Calculations on 2H-NbSe2 (+2% uniaxial deformation along [11-20], cell otherwise fixed) with TPSS yield a DOS near E_F (about ±0.2 eV) of 0.969 states/eV per atom.
With M05-2X, we obtain for InSbSSe2 in P3m1, #156 (+1% uniaxial deformation along [11-20], cell otherwise fixed) a computed band gap of 2.80 eV.